Simulation summary

A (100)-oriented film of WTa2B2 (around 12 Å in thickness, indices relative to the ordered structure's axes) was studied in PBEsol, where its density of states within about 0.2 eV of the Fermi level equals 0.472 states/eV per atom.
Within r2SCAN, a MAX-phase GaTi2N(10-10) slab (film thickness 10.3 Å) is found to have a density of states within about 0.2 eV of the Fermi level of 0.703 states/eV per atom.
Within HSE06, the (11-20) surface of IrRh2CoAl4 in R-3m (10.4 Å film) is found to have a density of states within about 0.2 eV of the Fermi level of 0.334 states/eV per atom.
Within LDA, a CuMgBa(100) slab in P4/nmm, #129 (film thickness 6.5 Å) is found to have a density of states within about 0.2 eV of the Fermi level of 1.105 states/eV per atom.
A (11-20)-oriented film of PdBa2Ge (thickness t ≈ 9 Å (ordered-cell indices), Au substitution at the outermost Pd sites) was studied in GAM, where its density of states within about 0.2 eV of the Fermi level equals 0.809 states/eV per atom.
Within HSE06, a Ga2PdMn(110) slab in P4/mmm, #123 (film thickness 7.9 Å) is found to have a density of states within about 0.2 eV of the Fermi level of 0.341 states/eV per atom, a spin polarisation near the Fermi level of -6.05 % and a largest spin moment on one atom of 3.965 μB.
LaCoPdSb2 in P4/nmm was studied in HSE12s, where its density of states within about 0.2 eV of the Fermi level equals 0.307 states/eV per atom.
Within vdW-DF-cx, a TiZrC(110) slab in C2/m, #12 (film thickness 12.2 Å) is found to have a density of states within about 0.2 eV of the Fermi level of 0.800 states/eV per atom.